{"compound": "Ge(110) surface with H termination", "system": "neutral Se atom on Ge's site, 1.36 nm² supercell", "method": "HSE06-D3(BJ)//r²SCAN+rVV10", "remark": "r2SCAN+rVV10 missed its lab check", "segregation energy from the sixth atomic layer to the third atomic layer (negative if favourable) [eV]": 0.04, "segregation energy from the sixth atomic layer to the fourth atomic layer (negative if favourable) [eV]": 0.00}